Simulation summary

| formula | system | theory | remark | ⁶⁷Zn quadrupolar coupling constant C_Q [MHz] |
|---|---|---|---|---|
| low-density a-InGaZnO4 model with ρ = 4.75 g·cm⁻³ | Zn atom (bonded to 4 O at 1.92 to 2.10 Å), defect-free, quenched sample 3 | r²SCAN with semicore states | such values missed their lab check; a learned potential made the glass | 21.8 |